Calculated properties

chalcopyrite AgGaSe₂ | DFT-r2SCAN | theoretical density: 5.60 g/cm3 | formation energy with respect to competing phases: -39 meV atom⁻¹ | crystal binding energy relative to isolated atoms: 3.23 eV atom⁻¹ [lab value: density = 5.84 g/cm³ (chalcopyrite, X-ray), cohesive energy = 3.651 eV per atom (mass spectrometry)]
YNiZn in P-62m | DFT-r2SCAN | theoretical density: 6.69 g/cm3 | formation energy with respect to competing phases: 12 meV atom⁻¹ | crystal binding energy relative to isolated atoms: 3.84 eV atom⁻¹ | density of states at the Fermi level: 0.75 per eV per atom
La₂Sn₂O₇ pyrochlore | DFT-r2SCAN | theoretical density: 6.75 g/cm3 | formation energy with respect to competing phases: -120 meV atom⁻¹ | crystal binding energy relative to isolated atoms: 5.90 eV atom⁻¹
TmCoGe in Pnma | DFT-r2SCAN | theoretical density: 9.79 g/cm3 | formation energy with respect to competing phases: -5 meV atom⁻¹ | density of states at the Fermi level: 0.38 per eV per atom
double perovskite Ba₂YSbO₆ | DFT-r2SCAN | theoretical density: 6.44 g/cm3 | formation energy with respect to competing phases: -110 meV atom⁻¹ | crystal binding energy relative to isolated atoms: 5.73 eV atom⁻¹
BiTeSe₄ in P2/m | rev-vdW-DF2 | theoretical density: 6.55 g/cm3 | formation energy with respect to competing phases: 88 meV atom⁻¹ | density of states at the Fermi level: 0.49 per eV per atom
Lu₃S₄ in Cmmm | DFT-r2SCAN | theoretical density: 7.01 g/cm3 | formation energy with respect to competing phases: 7 meV atom⁻¹ | crystal binding energy relative to isolated atoms: 5.82 eV atom⁻¹ | density of states at the Fermi level: 0.21 per eV per atom
B2 ZrCo | DFT-r2SCAN | theoretical density: 7.54 g/cm3 | formation energy with respect to competing phases: -128 meV atom⁻¹ | crystal binding energy relative to isolated atoms: 5.53 eV atom⁻¹ | density of states at the Fermi level: 0.52 per eV per atom [lab value: density = 7.7 g/cm³]